Calculated properties

With r²SCAN, we obtain for an O atom in an interstitial site of the asymmetric 77° (9 -5 -4 -3)/(-3 8 -5 -7) GB in hcp Ru (116 sites prescreened with a machine-learned potential, this one at rank 110 from the most stable, 1.09 solute atoms per square nanometre) (remark: not checked against measurements) a segregation energy E_seg, referenced to the lowest-energy site in bulk Ru (negative means segregation is favorable) of -0.04 eV.